{"formula": "gaseous 1-methoxy-2-methyl-2-propanol (Hmmp)", "case": "C atom (bonded to O and 3 C), free molecule", "xc": "r2SCAN ΔSCF on r2SCAN+rVV10 geometries", "C 1s core-electron binding energy (CEBE) relative to vacuum after calibration to a single measured line [eV]": 292.07, "C 1s binding energy shift relative to C bonded to 4 H in gas-phase CH4 [eV]": 1.23, "initial-state contribution to the C 1s core-level shift relative to C bonded to 4 H in gas-phase CH4 [eV]": 2.17, "core-hole screening part of the C 1s CLS relative to C coordinated to 4 H in an isolated CH4 molecule [eV]": -0.94}
{"formula": "the gas-phase reaction Mo(NMe2)6 + NH3 → Mo(NH2)(NMe2)5 + HNMe2", "xc": "PBE0-D3(BJ)", "remark": "not checked against measurements", "reaction enthalpy ΔH_r at T = 298 K [kJ mol⁻¹]": 16.5, "entropy change of the reaction at 298 K and 1 bar [J/(mol K)]": 53}
{"formula": "amorphous In-Ga-Zn-O (In:Ga:Zn = 1:3:2)", "case": "Zn atom (neighbours O at 2.01, 2.02, 2.09 and 2.10 Å; H at 1.94 Å; nearest metal Ga at 2.89 Å; 1.94 Å from the defect) at interstitial H (charge 0; as H on metal; nearest metals Zn at 1.9 Å, In at 2.2 Å, Ga at 2.2 Å, Ga at 3.1 Å and Ga at 3.3 Å)", "xc": "LAK on r2SCAN geometries", "remark": "a learned potential made the glass; the structure isn't a minimum in HSE06; this form is never the stable one in HSE06", "integrated s spin density within the atom's PAW sphere [electrons]": -0.004, "p-projected spin density integrated over the atomic PAW sphere [electrons]": 0.001, "spin-up minus spin-down d occupation in the atom's PAW sphere [electrons]": 0.025}
{"formula": "dissociative (e,2e) reaction of gas-phase GeCl2Br leading to neutral GeCl2 and the Br⁺ ion", "xc": "B2GP-PLYP-D3(BJ)//ωB97X-D3(BJ)", "remark": "not checked against measurements", "thermochemical onset at 0 K [eV]": 13.06}
{"formula": "the aqueous cleavage of the Si-O bond of SiF3-OSiH3 (a cluster model of SiO2) by HF2⁻ with NH4⁺", "case": "3 further explicit waters, etchant at 1 mol/L, its parts already together, associative path", "xc": "r2SCAN-D4/SMD//B3LYP-D4", "remark": "this method missed its lab check; the change with temperature is unreliable", "base-10 logarithm of the per-bond Eyring rate in s⁻¹ at 80 °C and a pre-associated etchant concentration of 1 mol L⁻¹": 8.6}
{"formula": "HfO2/N-incorporated SiO2 on (001) silicon", "case": "mean line of the regular Si atoms inside the Si in a stack", "xc": "PBEsol ΔSCF on HSE06 geometries", "remark": "one small model of the interface", "Si 2p binding energy relative to the Si valence band maximum, calibrated to one measured line [eV]": 99.57}
{"formula": "second intermediate in the aqueous cleavage of the Si-O bond of Si(CH3)(OH)2-OSiH3 (a cluster model of a low-k organosilicate) by HF", "case": "3 further explicit waters, etchant at 1 mol/L, associative path; at this point: adduct", "xc": "ωB97M-V/SMD//B3LYP-D4", "Si-O WBO (bond to leaving group)": 0.31, "partial charge on the central Si from IAO population analysis [e]": 1.84, "leaving O atom charge (IAO) [e]": -0.85, "Wiberg bond order of the new Si–F bond": 0.52}
{"formula": "dissociative (e,2e) reaction of gas-phase TeOF leading to neutral TeF and the O⁺ ion", "xc": "r2SCAN-D4//ωB97X-D3(BJ)", "remark": "not checked against measurements", "thermochemical onset at 0 K [eV]": 17.84}
{"formula": "gas-phase dissociation As(SiMe3)Cl2 → As(SiMe3)Cl + Cl", "xc": "B2GP-PLYP-D3(BJ)//ωB97X-D3(BJ)", "remark": "not checked against measurements", "bond dissociation energy at 0 K [eV]": 3.20}
{"formula": "hydroxylated m-ZrO2(-111) with 4.5 × 10¹⁴ bridging OH/cm²", "case": "reaction [C4H12NSi]* + Ru(EtCp)2 → EtCp* + [C4H12NSi]Ru(EtCp)* (Ru(EtCp)2 = bis(ethylcyclopentadienyl)ruthenium) at a full inhibitor layer of bis(dimethylamino)dimethylsilane (bound by SiMe2(NMe2)2 + H* → SiC4H12N* + C2H7N; 2.3 per nm²), 10 Pa gas pressure, 1.33 nm² cell", "xc": "transition-state theory on ωB97M-V//r2SCAN+rVV10", "remark": "not checked against measurements; from a constrained structure, not a true saddle; the final products' energy is unknown; the reference layer relaxed to a lower form; with estimated vibrations", "log10 of the net turnover frequency in s⁻¹ at 150 °C, neglecting competing reactions": -63.3, "log10 of the net turnover frequency in s⁻¹ at 250 °C, neglecting competing reactions": -51.5, "log10 of the net turnover frequency in s⁻¹ at 350 °C, neglecting competing reactions": -43.5}
{"formula": "amorphous SiO2 with 4.1 OH per nm²", "case": "reaction O-H* + RuCp2 → O-Ru(C5H5)* + CpH (RuCp2 = bis(cyclopentadienyl)ruthenium) at a full inhibitor layer of bis(dimethylamino)dimethylsilane (bound by SiMe2(NMe2)2 + H* → SiC4H12N* + C2H7N; 2.1 per nm²), 1.45 nm² cell", "xc": "r2SCAN+rVV10", "remark": "an unconfirmed saddle; one patch of a glass that a learned potential made; the slab has a lower form", "QTAIM charge of the reacting O atom at the transition state [e]": -1.54, "QTAIM charge of the reacting H atom at the transition state [e]": 0.29, "QTAIM charge of the reacting Ru atom at the transition state [e]": 0.79, "QTAIM charge of the reacting C atom at the transition state [e]": -0.13}
{"formula": "elementary step AlH2Cl* + * → AlH2* + Cl* on RuAl(100) with Al termination", "xc": "harmonic transition-state theory on optB88-vdW//rev-vdW-DF2", "remark": "the same calculation in rev-vdW-DF2 missed its lab check on barriers", "log10 k_fwd (s⁻¹) at 200 °C": 7.6, "log10 k_fwd (s⁻¹) at 300 °C": 8.4, "log10 k_fwd (s⁻¹) at 400 °C": 9.0, "log10 of the reverse rate coefficient in s⁻¹ per surface site at 300 °C, for unit coverages of the reacting species": 9.3, "log10 of the reaction probability per incident gas molecule at 300 °C": 0.0}